Crystal	Space group	System	Method	Remark	Substitution energy E_sub [eV]
As3Se2	#166	P on the As site (3-fold site), on 1 of 21 sublattice sites	HSE06+D3(BJ)	-	0.17
thortveitite-type calcium pyroarsenate	-	H on the O site (site 1 of 3), on 1 of 21 sublattice sites	r2SCAN+D3(BJ)	doubtful: the cell's symmetry or starting geometry may have kept it from a lower structure	3.55
TiSi3TaC5	#156	Mo on the Ta site, on 1 of 4 sublattice sites	r2SCAN+SOC	doubtful: it includes the strain energy of another functional's geometry	0.95
VTe2H	R3m	Nb substituting for V, 1 in 13	LDA	doubtful: it includes the strain energy of another functional's geometry	-0.63
V7Pt	#229	Al on the Pt site, on 1 of 4 sublattice sites	HSE06	-	1.44
enargite-type Cu3SbS4	-	Ga on the Cu site (site 2 of 2), on 1 of 12 sublattice sites	PET-MAD-S 1.6 (machine-learned potential)	-	-0.53
In2Ga3As3Sb2	#8	Te on the As site (site 1 of 3), on 1 of 9 sublattice sites	r2SCAN+D3(BJ)	doubtful	0.36
Ag2CdSiSe3Te	#8	Hg on the Cd site, on 1 of 4 sublattice sites	PET-MAD-S 1.6 (machine-learned potential)	-	0.91
ordered CdS0.75Se0.25	#31	Pb on the Cd site (site 1 of 3), on 1 of 16 sublattice sites	HSE06	doubtful: it includes the strain energy of another functional's geometry	0.95
chalcopyrite copper indium sulfide	-	Hf on the In site, on 1 of 8 sublattice sites	AM05	doubtful: it includes the strain energy of another functional's geometry	-0.81
tetragonal strontium hafnate	-	In on the Hf site, on 1 of 6 sublattice sites	r2SCAN+rVV10	doubtful: it includes the strain energy of another functional's geometry	8.37
Y3Fe2Ge7	#10	Sb on the Ge site (site 4 of 4), on 1 of 14 sublattice sites	r²SCAN	-	0.42